## orthorhombic Cd1 Hg1 S3 Zn1 in Imm2
SevenNet-l3i5 (machine-learned potential) results
remark: without LO-TO splitting
highest zone-center phonon frequency: 281 cm⁻¹

## rhombohedral As1 Cd2 I1 in R-3m
DFT (PBEsol) results
density: 6.814 g/cm³
mean distance to the nearest neighbour: 2.864 Å
lattice constant a: 4.142 Å
lattice constant c: 21.00 Å
mean distance from the Cd site to its 3 nearest neighbours: 2.748 Å

## cubic Li3 Nb1 S4 in P-43m
DFT (r2SCAN) results
shear modulus (Hill average): 6.92 GPa
Young's modulus (Hill average): 17.30 GPa
elastic constant C11: 31.91 GPa
elastic constant C12: 1.38 GPa
elastic constant C44: 3.81 GPa

## monoclinic Al1 In1 N8 Y6 in C2/m
DFT-LDA results
remark: doubtful
mean electron effective mass: 0.29 electron masses

## orthorhombic Al1 As3 Ga2 in Imm2
GFN1-xTB (tight binding) results
lowest optical phonon at the zone centre (negative if imaginary): 60.43 cm⁻¹

## monoclinic Co1 Fe1 Pt1 in C2/m, +1% (100) biaxial strain
DFT (PBEsol) results
net magnetic moment: 1.6 μB per atom

## triclinic Al3 As4 Ga5 P4 in P1, using the In5Al3P4As4 cell parameters
DFT (PBEsol) results
mean distance to the nearest neighbour: 2.494 Å
mean distance from the Ga site to its 4 nearest neighbours: 2.521 Å

## orthorhombic Bi1 Hf2 K1 O6 in Pmm2, uniaxial [010] strain of +3%, laterally clamped
SCAN results
remark: doubtful
hole mass (harmonic mean over directions): 1.783 m_e

## RuCoNi2 in R3m
DFT (PBEsol) results
formation energy: 0.2 eV per atom

## monoclinic Al5 Co1 in P2/m, under biaxial strain of +2% in the (001) plane, other dimensions fixed
PET-OMat-S (machine-learned potential) results
energy relative to the unstrained cell: 7.134 meV/atom
mean in-plane stress, positive in tension: 3.692 GPa

## trigonal Al1 Ga1 N2 in P3m1
DFT (PBE) results
computed band gap: 2.7 eV

## tetragonal Ce1 La1 Se2 Ta2 in P4mm, using the CeLaTa2Te2 cell parameters
DFT (PBE) results
remark: doubtful
density of states within about 0.2 eV of the Fermi level: 1.435 states/eV per atom
spin polarisation near the Fermi level: 10.80 %

## Ga1 N1, +0.75% (0001) biaxial strain
HSE06@PBE results
computed smallest direct gap: 3.128 eV
measured: unstrained Ga1 N1 (wurtzite, P63mc): band gap 3.44 eV (300 K)

## Cu
DFT (PBEsol) results
lattice constant a: 3.578 Å
density: 9.213 g/cm³
mean distance to the nearest neighbour: 2.530 Å
shortest distance from Cu to another atom: 2.530 Å
measured: a = 3.615 Å (fcc), density 8.92 g/cm³ (annealed)

## trigonal Hf3 N6 Nb2 Zr1 in P3m1, +1.2% (0001) biaxial strain
optB88-vdW results
density of states within about 0.4 eV of the Fermi level: 0.383 states/eV per atom

## Cs2LaYZn2Te6 in C2/m
DFT (PBE) results
lattice constant a: 17.29 Å
lattice constant b: 4.518 Å
lattice constant c: 11.99 Å
density: 4.927 g/cm³
mean distance to the nearest neighbour: 2.977 Å
β of the conventional cell: 90.61 °